Simulation summary

| crystal | space group | case | theory | remark | acceptor level above the VBM [eV] | deepest defect transition level, from the nearer of the VBM and CBM [eV] |
|---|---|---|---|---|---|---|
| scheelite-type scandium orthovanadate | I4₁/a, no. 88 | Sn_V | r2SCAN, against HSE06's band edges | - | 0.82 | 0.82 |
| As4 Cd1 Mg1 Sn2 | I4̄, no. 82 | Ge_As | r2SCAN+rVV10, against HSE06's band edges | - | 0.26 | 0.26 |
| ordered InSb₀.₅As₀.₅ | P4̄m2, no. 115 | Mg_In | a hydrogen-like model (on r2SCAN+rVV10's band mass) | a hydrogen-like estimate | 0.04 | 0.04 |
| Ca6 Hf1 O8 | Fm3̄m, no. 225 | Na_Ca | r2SCAN, against HSE06's band edges | - | 1.09 | 1.09 |